Calculated properties

compound & symmetry & theory & calculated band gap [eV] & experiment \\
\hline
zinc indium telluride & Fd$\bar{3}$m, no. 227 & HSE06 with spin-orbit coupling & 0.36 & ZnIn2Te4 (phase not stated): band gap = 1.41 eV (85 K, indirect, unpolarized, reflection) \\
BiPdAc & F$\bar{4}$3m, no. 216 & DFT-HSE06 & 0.17 & - \\
IrSBr$_5$ & P$\bar{1}$, no. 2 & DFT-HSE06 & 1.90 & - \\
europium hexaboride & Pm$\bar{3}$m, no. 221 & DFT-r2SCAN & 0.00 & - \\